DFT results

| crystal | space group | method | result |
|---|---|---|---|
| YScO2Se | P3m1 | r²SCAN | ρ 5.13 g cm⁻³; ΔE vs. competing phases 50 meV/atom; energy of cohesion 6.55 eV per atom |
| rhombohedral Ca6La6ScGa6Al6Hf6SbO48 | R-3 | r²SCAN | bulk modulus B 142 GPa |